{"formula": "cubic ordered Mg0.125Zn0.875Se", "sg": "#216", "xc": "a model fitted to full electron-phonon transport (PBEsol, on bands fitted to HSE06's)", "maximum n-type power factor [μW/(cm K²)]": 5}